With r²SCAN, we obtain for CdZnTe2 (R3m) a unit cell dimension a of 4.471 Å and a unit cell dimension c of 22.06 Å.